PBE0@PBE gives the (100) surface of beta-Ga2O3 [C2/m] (slab thickness = 17.9 Å) an ionization potential of 8.78 eV.